When the orthorhombic CdZn2Ge3As2P4 (011) surface in Fdd2 is calculated with DFT (r2SCAN) (remark: may be polar), the surface energy σ is 0.81 J/m^2.